Simulation summary

G0W0@ωB97X-D3(BJ)//ωB97X-D3(BJ) predicts that gaseous OsF5 (name: osmium pentafluoride) (remark: not checked against measurements) has an E$_B$ of occupied level 1 (numbered from the HOMO, degenerate levels grouped) of 12.1 eV, an E$_B$ of occupied level 2 (numbered from the HOMO, degenerate levels grouped) of 12.4 eV, an E$_B$ of occupied level 3 (numbered from the HOMO, degenerate levels grouped) of 14.6 eV, an E$_B$ of occupied level 4 (numbered from the HOMO, degenerate levels grouped) of 15.2 eV, an E$_B$ of occupied level 5 (numbered from the HOMO, degenerate levels grouped) of 15.7 eV and an E$_B$ of occupied level 6 (numbered from the HOMO, degenerate levels grouped) of 15.8 eV.

G0W0@ωB97X-D3(BJ)//ωB97X-D3(BJ) predicts that gaseous BMe2(O2CH) (name: (formato)dimethylborane) has an E$_B$ of occupied level 1 (numbered from the HOMO, degenerate levels grouped) of 11.4 eV, an E$_B$ of occupied level 2 (numbered from the HOMO, degenerate levels grouped) of 12.1 eV, an E$_B$ of occupied level 3 (numbered from the HOMO, degenerate levels grouped) of 12.3 eV, an E$_B$ of occupied level 4 (numbered from the HOMO, degenerate levels grouped) of 12.7 eV, an E$_B$ of occupied level 5 (numbered from the HOMO, degenerate levels grouped) of 13.6 eV and an E$_B$ of occupied level 6 (numbered from the HOMO, degenerate levels grouped) of 14.1 eV.

G0W0@ωB97X-D3(BJ)//ωB97X-D3(BJ) gives gaseous HfCpH (name: (cyclopentadienyl)hydridohafnium) (remark: not checked against measurements; a ground state's spin is unsure; spin-contaminated; a structure keeps a stray imaginary mode) an E$_B$ of occupied level 1 (numbered from the HOMO, degenerate levels grouped) of 6.3 eV, an E$_B$ of occupied level 2 (numbered from the HOMO, degenerate levels grouped) of 9.5 eV, an E$_B$ of occupied level 3 (numbered from the HOMO, degenerate levels grouped) of 9.8 eV, an E$_B$ of occupied level 4 (numbered from the HOMO, degenerate levels grouped) of 13.6 eV, an E$_B$ of occupied level 5 (numbered from the HOMO, degenerate levels grouped) of 13.9 eV and an E$_B$ of occupied level 6 (numbered from the HOMO, degenerate levels grouped) of 14.2 eV.

G0W0@ωB97X-D3(BJ)//ωB97X-D3(BJ) predicts that gaseous In(NMe2) (name: (dimethylamido)indium) has an E$_B$ of occupied level 1 (numbered from the HOMO, degenerate levels grouped) of 7.7 eV.

G0W0@ωB97X-D3(BJ)//ωB97X-D3(BJ) predicts that gaseous Ge(OH)(acac) (name: (acetylacetonato)(hydroxo)germanium) has an E$_B$ of occupied level 1 (numbered from the HOMO, degenerate levels grouped) of 8.9 eV, an E$_B$ of occupied level 2 (numbered from the HOMO, degenerate levels grouped) of 9.2 eV, an E$_B$ of occupied level 3 (numbered from the HOMO, degenerate levels grouped) of 10.4 eV, an E$_B$ of occupied level 4 (numbered from the HOMO, degenerate levels grouped) of 10.9 eV, an E$_B$ of occupied level 5 (numbered from the HOMO, degenerate levels grouped) of 12.0 eV and an E$_B$ of occupied level 6 (numbered from the HOMO, degenerate levels grouped) of 13.0 eV.

G0W0@ωB97X-D3(BJ)//ωB97X-D3(BJ) gives gaseous LaCl2(SMe) (name: dichloro(methanethiolato)lanthanum) (remark: not checked against measurements) an E$_B$ of occupied level 1 (numbered from the HOMO, degenerate levels grouped) of 9.3 eV, an E$_B$ of occupied level 2 (numbered from the HOMO, degenerate levels grouped) of 9.6 eV, an E$_B$ of occupied level 3 (numbered from the HOMO, degenerate levels grouped) of 11.3 eV, an E$_B$ of occupied level 4 (numbered from the HOMO, degenerate levels grouped) of 11.5 eV, an E$_B$ of occupied level 5 (numbered from the HOMO, degenerate levels grouped) of 11.7 eV and an E$_B$ of occupied level 6 (numbered from the HOMO, degenerate levels grouped) of 12.0 eV.

G0W0@ωB97X-D3(BJ)//ωB97X-D3(BJ) predicts that gaseous Si(vinyl)3 (name: trivinylsilicon) (remark: not checked against measurements) has an E$_B$ of occupied level 1 (numbered from the HOMO, degenerate levels grouped) of 6.9 eV, an E$_B$ of occupied level 2 (numbered from the HOMO, degenerate levels grouped) of 10.1 eV, an E$_B$ of occupied level 3 (numbered from the HOMO, degenerate levels grouped) of 10.3 eV, an E$_B$ of occupied level 4 (numbered from the HOMO, degenerate levels grouped) of 10.8 eV, an E$_B$ of occupied level 5 (numbered from the HOMO, degenerate levels grouped) of 11.2 eV and an E$_B$ of occupied level 6 (numbered from the HOMO, degenerate levels grouped) of 11.3 eV.

G0W0@ωB97X-D3(BJ)//ωB97X-D3(BJ) predicts that gaseous Sn(SMe)4 (name: tetrakis(methanethiolato)tin) has an E$_B$ of occupied level 1 (numbered from the HOMO, degenerate levels grouped) of 9.2 eV.

G0W0@ωB97X-D3(BJ)//ωB97X-D3(BJ) predicts that gaseous c-C3F6 (name: hexafluorocyclopropane) has an E$_B$ of occupied level 1 (numbered from the HOMO, degenerate levels grouped) of 12.4 eV, an E$_B$ of occupied level 2 (numbered from the HOMO, degenerate levels grouped) of 16.2 eV, an E$_B$ of occupied level 3 (numbered from the HOMO, degenerate levels grouped) of 16.7 eV, an E$_B$ of occupied level 4 (numbered from the HOMO, degenerate levels grouped) of 17.1 eV, an E$_B$ of occupied level 5 (numbered from the HOMO, degenerate levels grouped) of 17.7 eV and an E$_B$ of occupied level 6 (numbered from the HOMO, degenerate levels grouped) of 19.9 eV.

G0W0@ωB97X-D3(BJ)//ωB97X-D3(BJ) predicts that gaseous TaCl4(OSiMe3) (name: tetrachloro(trimethylsiloxo)tantalum) (remark: not checked against measurements) has an E$_B$ of occupied level 1 (numbered from the HOMO, degenerate levels grouped) of 10.8 eV, an E$_B$ of occupied level 2 (numbered from the HOMO, degenerate levels grouped) of 11.2 eV, an E$_B$ of occupied level 3 (numbered from the HOMO, degenerate levels grouped) of 11.4 eV, an E$_B$ of occupied level 4 (numbered from the HOMO, degenerate levels grouped) of 11.4 eV, an E$_B$ of occupied level 5 (numbered from the HOMO, degenerate levels grouped) of 11.9 eV and an E$_B$ of occupied level 6 (numbered from the HOMO, degenerate levels grouped) of 12.2 eV.

G0W0@ωB97X-D3(BJ)//ωB97X-D3(BJ) gives gaseous Rh(hfac)(C2H4)2 (name: bis(ethylene)(hexafluoroacetylacetonato)rhodium) (remark: not checked against measurements) an E$_B$ of occupied level 1 (numbered from the HOMO, degenerate levels grouped) of 8.2 eV, an E$_B$ of occupied level 2 (numbered from the HOMO, degenerate levels grouped) of 9.0 eV, an E$_B$ of occupied level 3 (numbered from the HOMO, degenerate levels grouped) of 9.1 eV, an E$_B$ of occupied level 4 (numbered from the HOMO, degenerate levels grouped) of 9.3 eV, an E$_B$ of occupied level 5 (numbered from the HOMO, degenerate levels grouped) of 9.9 eV and an E$_B$ of occupied level 6 (numbered from the HOMO, degenerate levels grouped) of 10.5 eV.

G0W0@ωB97X-D3(BJ)//ωB97X-D3(BJ) gives gaseous CuCl2 (name: copper dichloride) (remark: not checked against measurements) an E$_B$ of occupied level 1 (numbered from the HOMO, degenerate levels grouped) of 11.4 eV, an E$_B$ of occupied level 2 (numbered from the HOMO, degenerate levels grouped) of 11.5 eV, an E$_B$ of occupied level 3 (numbered from the HOMO, degenerate levels grouped) of 11.6 eV, an E$_B$ of occupied level 4 (numbered from the HOMO, degenerate levels grouped) of 11.9 eV, an E$_B$ of occupied level 5 (numbered from the HOMO, degenerate levels grouped) of 12.3 eV and an E$_B$ of occupied level 6 (numbered from the HOMO, degenerate levels grouped) of 12.4 eV.

G0W0@ωB97X-D3(BJ)//ωB97X-D3(BJ) predicts that gaseous Si(OH)3(OMe) (name: trihydroxy(methoxy)silane) has an E$_B$ of occupied level 1 (numbered from the HOMO, degenerate levels grouped) of 11.3 eV, an E$_B$ of occupied level 2 (numbered from the HOMO, degenerate levels grouped) of 11.9 eV, an E$_B$ of occupied level 3 (numbered from the HOMO, degenerate levels grouped) of 12.2 eV, an E$_B$ of occupied level 4 (numbered from the HOMO, degenerate levels grouped) of 13.0 eV, an E$_B$ of occupied level 5 (numbered from the HOMO, degenerate levels grouped) of 13.7 eV and an E$_B$ of occupied level 6 (numbered from the HOMO, degenerate levels grouped) of 14.3 eV.

G0W0@ωB97X-D3(BJ)//ωB97X-D3(BJ) gives gaseous nPrSH (name: 1-propanethiol) an E$_B$ of occupied level 1 (numbered from the HOMO, degenerate levels grouped) of 9.3 eV, an E$_B$ of occupied level 2 (numbered from the HOMO, degenerate levels grouped) of 11.6 eV, an E$_B$ of occupied level 3 (numbered from the HOMO, degenerate levels grouped) of 12.5 eV, an E$_B$ of occupied level 4 (numbered from the HOMO, degenerate levels grouped) of 12.8 eV, an E$_B$ of occupied level 5 (numbered from the HOMO, degenerate levels grouped) of 13.2 eV and an E$_B$ of occupied level 6 (numbered from the HOMO, degenerate levels grouped) of 13.6 eV.

G0W0@ωB97X-D3(BJ)//ωB97X-D3(BJ) predicts that gaseous HfEt(NMe2)3 (name: tris(dimethylamido)(ethyl)hafnium) (remark: not checked against measurements) has an E$_B$ of occupied level 1 (numbered from the HOMO, degenerate levels grouped) of 8.1 eV, an E$_B$ of occupied level 2 (numbered from the HOMO, degenerate levels grouped) of 8.3 eV, an E$_B$ of occupied level 3 (numbered from the HOMO, degenerate levels grouped) of 8.6 eV, an E$_B$ of occupied level 4 (numbered from the HOMO, degenerate levels grouped) of 11.1 eV, an E$_B$ of occupied level 5 (numbered from the HOMO, degenerate levels grouped) of 11.7 eV and an E$_B$ of occupied level 6 (numbered from the HOMO, degenerate levels grouped) of 12.1 eV.

G0W0@ωB97X-D3(BJ)//ωB97X-D3(BJ) predicts that gaseous TaCl4(OH) (name: tetrachloro(hydroxo)tantalum) (remark: not checked against measurements) has an E$_B$ of occupied level 1 (numbered from the HOMO, degenerate levels grouped) of 11.4 eV, an E$_B$ of occupied level 2 (numbered from the HOMO, degenerate levels grouped) of 11.8 eV, an E$_B$ of occupied level 3 (numbered from the HOMO, degenerate levels grouped) of 12.1 eV, an E$_B$ of occupied level 4 (numbered from the HOMO, degenerate levels grouped) of 12.5 eV, an E$_B$ of occupied level 5 (numbered from the HOMO, degenerate levels grouped) of 13.1 eV and an E$_B$ of occupied level 6 (numbered from the HOMO, degenerate levels grouped) of 13.3 eV.

G0W0@ωB97X-D3(BJ)//ωB97X-D3(BJ) gives gaseous GaHEt2 (name: diethylhydridogallium) an E$_B$ of occupied level 1 (numbered from the HOMO, degenerate levels grouped) of 9.4 eV.

G0W0@ωB97X-D3(BJ)//ωB97X-D3(BJ) gives gaseous HfCp2F (name: bis(cyclopentadienyl)fluorohafnium) (remark: not checked against measurements) an E$_B$ of occupied level 1 (numbered from the HOMO, degenerate levels grouped) of 5.7 eV, an E$_B$ of occupied level 2 (numbered from the HOMO, degenerate levels grouped) of 8.7 eV, an E$_B$ of occupied level 3 (numbered from the HOMO, degenerate levels grouped) of 9.1 eV, an E$_B$ of occupied level 4 (numbered from the HOMO, degenerate levels grouped) of 9.4 eV, an E$_B$ of occupied level 5 (numbered from the HOMO, degenerate levels grouped) of 9.6 eV and an E$_B$ of occupied level 6 (numbered from the HOMO, degenerate levels grouped) of 13.1 eV.

G0W0@ωB97X-D3(BJ)//ωB97X-D3(BJ) gives gaseous SnCl2(NH2) (name: amidodichlorotin) (remark: not checked against measurements) an E$_B$ of occupied level 1 (numbered from the HOMO, degenerate levels grouped) of 9.1 eV, an E$_B$ of occupied level 2 (numbered from the HOMO, degenerate levels grouped) of 10.5 eV, an E$_B$ of occupied level 3 (numbered from the HOMO, degenerate levels grouped) of 11.3 eV, an E$_B$ of occupied level 4 (numbered from the HOMO, degenerate levels grouped) of 11.7 eV, an E$_B$ of occupied level 5 (numbered from the HOMO, degenerate levels grouped) of 11.9 eV and an E$_B$ of occupied level 6 (numbered from the HOMO, degenerate levels grouped) of 12.2 eV.

G0W0@ωB97X-D3(BJ)//ωB97X-D3(BJ) gives gaseous Ni(CO)3(NCMe) (name: (acetonitrile)tricarbonylnickel) (remark: not checked against measurements) an E$_B$ of occupied level 1 (numbered from the HOMO, degenerate levels grouped) of 7.3 eV, an E$_B$ of occupied level 2 (numbered from the HOMO, degenerate levels grouped) of 8.2 eV, an E$_B$ of occupied level 3 (numbered from the HOMO, degenerate levels grouped) of 13.3 eV, an E$_B$ of occupied level 4 (numbered from the HOMO, degenerate levels grouped) of 14.1 eV, an E$_B$ of occupied level 5 (numbered from the HOMO, degenerate levels grouped) of 14.7 eV and an E$_B$ of occupied level 6 (numbered from the HOMO, degenerate levels grouped) of 15.3 eV.

G0W0@ωB97X-D3(BJ)//ωB97X-D3(BJ) gives gaseous LaCl3(NMe3) (name: trichloro(trimethylamine)lanthanum) (remark: not checked against measurements) an E$_B$ of occupied level 1 (numbered from the HOMO, degenerate levels grouped) of 10.8 eV, an E$_B$ of occupied level 2 (numbered from the HOMO, degenerate levels grouped) of 10.9 eV, an E$_B$ of occupied level 3 (numbered from the HOMO, degenerate levels grouped) of 11.2 eV, an E$_B$ of occupied level 4 (numbered from the HOMO, degenerate levels grouped) of 11.2 eV, an E$_B$ of occupied level 5 (numbered from the HOMO, degenerate levels grouped) of 11.6 eV and an E$_B$ of occupied level 6 (numbered from the HOMO, degenerate levels grouped) of 11.8 eV.

G0W0@ωB97X-D3(BJ)//ωB97X-D3(BJ) gives gaseous Sb(SiH3)2 (name: bis(silyl)antimony) (remark: not checked against measurements) an E$_B$ of occupied level 1 (numbered from the HOMO, degenerate levels grouped) of 8.4 eV, an E$_B$ of occupied level 2 (numbered from the HOMO, degenerate levels grouped) of 9.2 eV, an E$_B$ of occupied level 3 (numbered from the HOMO, degenerate levels grouped) of 9.5 eV, an E$_B$ of occupied level 4 (numbered from the HOMO, degenerate levels grouped) of 9.9 eV, an E$_B$ of occupied level 5 (numbered from the HOMO, degenerate levels grouped) of 10.1 eV and an E$_B$ of occupied level 6 (numbered from the HOMO, degenerate levels grouped) of 12.5 eV.

G0W0@ωB97X-D3(BJ)//ωB97X-D3(BJ) gives gaseous MoCl(OH) (name: chloro(hydroxo)molybdenum) (remark: not checked against measurements) an E$_B$ of occupied level 1 (numbered from the HOMO, degenerate levels grouped) of 8.4 eV, an E$_B$ of occupied level 2 (numbered from the HOMO, degenerate levels grouped) of 8.6 eV, an E$_B$ of occupied level 3 (numbered from the HOMO, degenerate levels grouped) of 9.5 eV, an E$_B$ of occupied level 4 (numbered from the HOMO, degenerate levels grouped) of 11.4 eV, an E$_B$ of occupied level 5 (numbered from the HOMO, degenerate levels grouped) of 11.7 eV and an E$_B$ of occupied level 6 (numbered from the HOMO, degenerate levels grouped) of 11.9 eV.

G0W0@ωB97X-D3(BJ)//ωB97X-D3(BJ) gives gaseous Co(NMe2)2 (name: bis(dimethylamido)cobalt) (remark: not checked against measurements) an E$_B$ of occupied level 1 (numbered from the HOMO, degenerate levels grouped) of 7.2 eV, an E$_B$ of occupied level 2 (numbered from the HOMO, degenerate levels grouped) of 7.5 eV, an E$_B$ of occupied level 3 (numbered from the HOMO, degenerate levels grouped) of 8.3 eV, an E$_B$ of occupied level 4 (numbered from the HOMO, degenerate levels grouped) of 8.4 eV, an E$_B$ of occupied level 5 (numbered from the HOMO, degenerate levels grouped) of 8.9 eV and an E$_B$ of occupied level 6 (numbered from the HOMO, degenerate levels grouped) of 9.3 eV.